crystal; symmetry; system; functional; remark; result
aqueous reaction H7F2N3Si3 (SMILES F[Si]1(F)N[SiH2]N[SiH2]N1) + H2O → SiF2(OH)(NHSiH2NHSiH2NH2); -; 1 M undissociated species in pure water, implicit solvent only; ωB97M-V/SMD//B3LYP-D4; checked against only a few measurements; "Gibbs free energy change for the reaction at 25 °C -27.5 kJ mol⁻¹; ΔE_elec of reaction -66.2 kJ mol⁻¹"
amorphous HfO2 with 6.7 OH/nm²; -; "(cyclopentadienyl)tris(dimethylamido)hafnium adsorbed on a full inhibitor layer of acetic acid (bound by AcOH + OH* → C2H3O2* + H2O; 6.7 per nm²), lateral cell area 1.19 nm², under 10 Pa of gas"; transition-state theory on HSE06-D3(BJ)//r2SCAN+rVV10; "not checked against measurements; one patch of a glass that a learned potential made; with estimated vibrations"; log₁₀ of the equilibrium fractional surface coverage of the undissociated molecule at 250 °C, reactions excluded -7.1
gas-phase reaction TiCl3(O2CH) → TiCl3 + O2CH; -; -; PBE0-D3(BJ); not checked against measurements; "bond dissociation energy at 298 K (as an enthalpy) 360.2 kJ mol⁻¹; entropy of reaction at 298 K and 1 bar 177 J/(mol K)"
HfRuP (hafnium ruthenium phosphide); P-62m; at the r2SCAN equilibrium geometry; HSE06; -; average Fermi velocity 3.60 ×10⁵ m/s
CuAl2 (copper dialuminide); I4/mcm; off-center Zr on the Cu site; PBEsol; "not checked against measurements; a host atom left its site as it relaxed; may depend on the cell's size"; "relative formation energy of Zr (most stable site = 0) under extreme Cu-rich conditions, at which a native defect forms at no energy cost 2.79 eV; relative formation energy of Zr (most stable site = 0) under extreme Al-rich conditions, at which a native defect forms at no energy cost 1.45 eV; formation energy relative to the most stable Zr site, at the midpoint of the chemical potential range 2.12 eV"
SiC (silicon carbide); P63mc; 4H phase, sheared along [0001] on (10-10), remaining stresses zero; PBEsol; -; "true shear stress τ at γ = 21% 28.9 GPa; true shear stress τ at γ = 24.5% 31.6 GPa; true shear stress τ at γ = 26.2% 32.2 GPa; true shear stress τ at γ = 26.7% 32.3 GPa; true shear stress τ at γ = 27.1% 32.4 GPa; true shear stress τ at γ = 27.6% 31.8 GPa"
a-InGaZnO (In:Ga:Zn = 1:1:2); -; "In atom (bonded to 5 O; to 6 O without the defect; 3.89 Å from the defect) at an O vacancy (charge +2; the missing O was bonded to 2 In and 1 Ga; nearest metals In at 2.2 Å, Ga at 2.5 Å, In at 2.5 Å, Zn at 3.4 Å and In at 3.9 Å)"; LAK on r2SCAN geometries; "such values missed their lab check, which had only other elements; a learned potential made the glass; includes a lasting rearrangement of the glass"; ¹¹⁵In quadrupole coupling C_Q (eQV_zz/h) 105 MHz
the reaction Al(CH3CH(CH2)CH3)Br2* → Al(CH3CH(CH2)CH3)Br* + Br* on Al-terminated Al3Ta(110); -; -; harmonic transition-state theory on r2SCAN+rVV10//rev-vdW-DF2; the same calculation in rev-vdW-DF2 missed its lab check on barriers; "log10 of the forward rate constant in s⁻¹ at 200 °C 8.7; log10 of the forward rate constant in s⁻¹ at 300 °C 9.4; log10 of the forward rate constant in s⁻¹ at 400 °C 9.8; log10 of the reverse rate coefficient in s⁻¹ per surface site at 300 °C, for unit coverages of the reacting species 12.2; log10 of the reactive sticking probability at 300 °C 0.0"
Mn at the Σ9 (221)[1-10] symmetric tilt grain boundary in fcc Ir; -; on Ir sites, solute coverage 1.13 atoms/nm²; r2SCAN + Landauer transport; "this method missed its lab check on pure metals' clean boundaries; what a magnetic solute adds depends strongly on the functional; may not be converged"; "ΔRA relative to the clean boundary 0.060 fΩ m²; RA product 0.694 fΩ m²; average electron reflection coefficient 57.6 %; Landauer–Büttiker conductance per unit area 0.8299 ×10¹⁵ S/m²"
PdCl2 (bulk); Pnnm; etch reaction PdCl2(s) + Hacac(g) → PdCl(acac)(g) + HCl(g); rev-vdW-DF2//r2SCAN+rVV10; only r2SCAN+rVV10 has a lab check's verdict; overall reaction energy per atom removed 2.16 eV
aqueous cleavage of the Si-C bond of Si(CH2SiH3)(OH)2-CH2SiH3 (a cluster model of SiC or SiCO) by water (helped by H2PO4⁻); -; dissociative reaction path, 1 M etchant, 3 added explicit waters; ωB97M-V/SMD//B3LYP-D4; "this method missed its lab check; no saddle was found, so a constrained structure stands in for it"; relative Gibbs energy of TS2 at 25 °C (forming Si–O bond, 3 H transfers, separated reactants = 0) 113.0 kJ mol⁻¹
amorphous InGaZnO4 with 6.9 OH/nm²; -; "reaction [C6H6N]* + MoO2Cl2 → Cl* + [C6H6N]MoO2Cl at a full inhibitor layer of aniline (bound by aniline + OH* → C6H6N* + H2O; 4.3 per nm²), lateral cell area 1.16 nm², under 10 Pa of gas"; transition-state theory on r2SCAN+rVV10; "not checked against measurements; one patch of a glass that a learned potential made; the slab has a lower form; with estimated vibrations"; "Arrhenius activation energy for product desorption into the gas phase at 400 °C 0.66 eV; log10 A (s⁻¹) for desorption of the gaseous product at 400 °C 18.0; log10 of the rate coefficient for desorption of the gaseous product in s⁻¹ at 400 °C 13.0"